[LDA] Ti7Ga2O6 (space group C2/m) (remark: doubtful: it includes the strain energy of another functional's geometry): formation energy = -2.60 eV/atom
[GGA-PBEsol] RbCrSe2 (space group #166), spins 90° spiral: largest on-site spin moment = 2.874 μ_B, energy relative to the ferromagnetically initialized state = 60.65 meV per Cr atom
[GGA-PBEsol] ordered CdBeS0.5Se1.5 (space group #156) (remark: without LO-TO splitting): highest-frequency Γ mode without LO–TO splitting = 592 1/cm
[rev-vdW-DF2] Cu2ZrTe3 (space group #11): volume per atom = 25.6 Å³/atom